Task: estimate the r2SCAN+rVV10 result for C28H36N2 [P-1, #2].
Answer: DOS effective mass md* of the conduction band 9.0 mₑ, effective density of states in the conduction band at room temperature 6.8e+20 cm⁻³, energy separation between the two lowest conduction bands 0.06 eV, mh* 18 mₑ, DOS effective mass m*_DOS (holes) 11 mₑ and effective density of states for holes at room temperature 9.6e+20 cm⁻³

Q: What does r2SCAN+rVV10 give for Ca5MnSe6 [C2/m, #12]?
A: The DOS effective mass md* of the conduction band is 1.2 mₑ, the effective density of states in the conduction band at room temperature is 3.4e+19 cm⁻³, the separation between the lowest conduction band and the next one of the same spin is 0.36 eV, the mh* is 2.2 mₑ, the DOS effective mass m*_DOS (holes) is 3.0 mₑ and the effective density of states for holes at room temperature is 1.3e+20 cm⁻³.

Q: What does r2SCAN+rVV10 give for NaLiHfCl6 [P-31c]?
A: The DOS effective mass md* of the conduction band is 14 mₑ, the effective density of states in the conduction band at room temperature is 1.4e+21 cm⁻³, the energy separation between the two lowest conduction bands is 0.00 eV, the mh* is 4.3 mₑ, the DOS effective mass m*_DOS (holes) is 11 mₑ and the effective density of states for holes at room temperature is 9.3e+20 cm⁻³.

Task: estimate the r2SCAN+rVV10 result for Rb2Ag2PaSe4 [C2/m, #12].
Answer: DOS effective mass md* of the conduction band 5.3 mₑ, effective density of states in the conduction band at room temperature 3.1e+20 cm⁻³, separation between the lowest conduction band and the next one of the same spin 0.11 eV, DOS effective mass m*_DOS (holes) 21 mₑ, effective density of states for holes at room temperature 2.4e+21 cm⁻³ and spacing between the uppermost valence band and the next one of like spin 0.80 eV

Q: What does r2SCAN+U give for SrV4O10 [Cm]?
A: The DOS effective mass md* of the conduction band is 2.1 mₑ, the effective density of states in the conduction band at room temperature is 7.4e+19 cm⁻³, the separation between the lowest conduction band and the next one of the same spin is 0.36 eV, the energy offset to the CBM of the other spin channel is 0.36 eV, the mh* is 6.1 mₑ and the DOS effective mass m*_DOS (holes) is 7.2 mₑ.

Task: estimate the r2SCAN+rVV10 result for RbPdVS4 [I4/mcm, #140].
Answer: DOS effective mass md* of the conduction band 2.0 mₑ, effective density of states in the conduction band at room temperature 7.2e+19 cm⁻³, energy separation between the two lowest conduction bands 0.23 eV, mh* 3.1 mₑ, DOS effective mass m*_DOS (holes) 3.9 mₑ and effective density of states for holes at room temperature 1.9e+20 cm⁻³

Q: What does r2SCAN give for Ce3PuO8 [Cmmm, #65]?
A: The DOS effective mass md* of the conduction band is 6.1 mₑ, the effective density of states in the conduction band at room temperature is 3.8e+20 cm⁻³, the separation between the lowest conduction band and the next one of the same spin is 0.01 eV, the energy offset to the CBM of the other spin channel is 0.13 eV, the mh* is 8.1 mₑ and the DOS effective mass m*_DOS (holes) is 6.8 mₑ.

Task: estimate the r2SCAN+rVV10 result for C2H6P2S6 [P21/c, #14].
Answer: DOS effective mass md* of the conduction band 1.3 mₑ, effective density of states in the conduction band at room temperature 3.7e+19 cm⁻³, energy separation between the two lowest conduction bands 0.39 eV, mh* 1.7 mₑ, DOS effective mass m*_DOS (holes) 4.2 mₑ and effective density of states for holes at room temperature 2.2e+20 cm⁻³

Q: What does r2SCAN+U give for PbZnCoF6 [P-31c, #163]?
A: The DOS effective mass md* of the conduction band is 3.4 mₑ, the effective density of states in the conduction band at room temperature is 1.6e+20 cm⁻³, the separation between the lowest conduction band and the next one of the same spin is 0.00 eV, the energy offset to the CBM of the other spin channel is 0.21 eV, the mh* is 4.5 mₑ and the DOS effective mass m*_DOS (holes) is 3.8 mₑ.

Task: estimate the r2SCAN result for Li2CuO2 [Immm].
Answer: DOS effective mass md* of the conduction band 12 mₑ, effective density of states in the conduction band at room temperature 1.1e+21 cm⁻³, separation between the lowest conduction band and the next one of the same spin 2.11 eV, mh* 2.2 mₑ, DOS effective mass m*_DOS (holes) 9.9 mₑ and effective density of states for holes at room temperature 7.8e+20 cm⁻³

Task: estimate the r2SCAN result for NaAgC2 [P4/mmm].
Answer: DOS effective mass md* of the conduction band 0.69 mₑ, effective density of states in the conduction band at room temperature 1.4e+19 cm⁻³, energy separation between the two lowest conduction bands 3.98 eV, mh* 0.93 mₑ, DOS effective mass m*_DOS (holes) 0.93 mₑ and effective density of states for holes at room temperature 2.3e+19 cm⁻³

Q: What does r2SCAN+rVV10 give for BiAs2S4 [P1]?
A: The DOS effective mass md* of the conduction band is 2.4 mₑ, the effective density of states in the conduction band at room temperature is 9.2e+19 cm⁻³, the energy separation between the two lowest conduction bands is 0.18 eV, the mh* is 1.3 mₑ, the DOS effective mass m*_DOS (holes) is 1.9 mₑ and the effective density of states for holes at room temperature is 6.7e+19 cm⁻³.

Q: What does r2SCAN give for Ca2NbN3 [Cmc21, #36]?
A: The DOS effective mass md* of the conduction band is 2.1 mₑ, the effective density of states in the conduction band at room temperature is 7.6e+19 cm⁻³, the energy separation between the two lowest conduction bands is 0.04 eV, the mh* is 4.2 mₑ, the DOS effective mass m*_DOS (holes) is 6.0 mₑ and the effective density of states for holes at room temperature is 3.7e+20 cm⁻³.

Q: What does r2SCAN+rVV10 give for C20H36N4O4P2S4 [P-1, #2]?
A: The DOS effective mass md* of the conduction band is 2.4 mₑ, the effective density of states in the conduction band at room temperature is 9.4e+19 cm⁻³, the energy separation between the two lowest conduction bands is 0.83 eV, the mh* is 5.6 mₑ, the DOS effective mass m*_DOS (holes) is 5.1 mₑ and the effective density of states for holes at room temperature is 2.9e+20 cm⁻³.

Q: What does r2SCAN+rVV10 give for C12H19NO2 [Cc, #9]?
A: The DOS effective mass md* of the conduction band is 10 mₑ, the effective density of states in the conduction band at room temperature is 8.2e+20 cm⁻³, the energy separation between the two lowest conduction bands is 0.00 eV, the mh* is 7.4 mₑ, the DOS effective mass m*_DOS (holes) is 7.4 mₑ and the effective density of states for holes at room temperature is 5.1e+20 cm⁻³.

Task: estimate the r2SCAN result for CmSF [P4/nmm, #129].
Answer: DOS effective mass md* of the conduction band 0.53 mₑ, effective density of states in the conduction band at room temperature 9.6e+18 cm⁻³, separation between the lowest conduction band and the next one of the same spin 0.93 eV, mh* 0.75 mₑ, DOS effective mass m*_DOS (holes) 2.0 mₑ and effective density of states for holes at room temperature 7.4e+19 cm⁻³

Task: estimate the r2SCAN+rVV10 result for MgZrCl6 [P-31c, #163].
Answer: DOS effective mass md* of the conduction band 17 mₑ, effective density of states in the conduction band at room temperature 1.7e+21 cm⁻³, energy separation between the two lowest conduction bands 0.00 eV, mh* 2.2 mₑ, DOS effective mass m*_DOS (holes) 4.8 mₑ and effective density of states for holes at room temperature 2.6e+20 cm⁻³

Q: What does r2SCAN+rVV10 give for C17H8Br2O3 [C2/c]?
A: The DOS effective mass md* of the conduction band is 4.4 mₑ, the effective density of states in the conduction band at room temperature is 2.3e+20 cm⁻³, the energy separation between the two lowest conduction bands is 0.06 eV, the mh* is 2.9 mₑ, the DOS effective mass m*_DOS (holes) is 2.3 mₑ and the effective density of states for holes at room temperature is 8.8e+19 cm⁻³.

Task: estimate the r2SCAN+U result for NaFeP2O7 [P21/c, #14].
Answer: DOS effective mass md* of the conduction band 35 mₑ, effective density of states in the conduction band at room temperature 5.1e+21 cm⁻³, separation between the lowest conduction band and the next one of the same spin 0.00 eV, mh* 4.9 mₑ, DOS effective mass m*_DOS (holes) 8.5 mₑ and effective density of states for holes at room temperature 6.2e+20 cm⁻³

Q: What does r2SCAN+rVV10 give for LiTlTmCl5 [C2/c]?
A: The DOS effective mass md* of the conduction band is 2.1 mₑ, the effective density of states in the conduction band at room temperature is 7.8e+19 cm⁻³, the energy separation between the two lowest conduction bands is 0.24 eV, the mh* is 1.3 mₑ, the DOS effective mass m*_DOS (holes) is 1.9 mₑ and the effective density of states for holes at room temperature is 6.5e+19 cm⁻³.

Task: estimate the r2SCAN+rVV10 result for SmErIn2Se4 [P2/m, #10].
Answer: DOS effective mass md* of the conduction band 1.1 mₑ, effective density of states in the conduction band at room temperature 3e+19 cm⁻³, energy separation between the two lowest conduction bands 0.12 eV, mh* 0.23 mₑ, DOS effective mass m*_DOS (holes) 0.25 mₑ and effective density of states for holes at room temperature 3.1e+18 cm⁻³

Q: What does r2SCAN+U give for Sr2YCu2CoO7 [Ima2]?
A: The DOS effective mass md* of the conduction band is 2.5 mₑ, the effective density of states in the conduction band at room temperature is 9.8e+19 cm⁻³, the separation between the lowest conduction band and the next one of the same spin is 0.00 eV, the mh* is 0.60 mₑ, the DOS effective mass m*_DOS (holes) is 2.5 mₑ and the effective density of states for holes at room temperature is 9.8e+19 cm⁻³.

Q: What does r2SCAN+rVV10 give for Cs3Bi2ScS6 [C2/m, #12]?
A: The DOS effective mass md* of the conduction band is 0.76 mₑ, the effective density of states in the conduction band at room temperature is 1.7e+19 cm⁻³, the energy separation between the two lowest conduction bands is 0.62 eV, the mh* is 0.88 mₑ, the DOS effective mass m*_DOS (holes) is 3.2 mₑ and the effective density of states for holes at room temperature is 1.4e+20 cm⁻³.

Task: estimate the r2SCAN result for Sr3Lu2O6 [I4/mmm, #139].
Answer: DOS effective mass md* of the conduction band 0.42 mₑ, effective density of states in the conduction band at room temperature 6.8e+18 cm⁻³, energy separation between the two lowest conduction bands 1.13 eV, mh* 2.0 mₑ, DOS effective mass m*_DOS (holes) 5.9 mₑ and effective density of states for holes at room temperature 3.6e+20 cm⁻³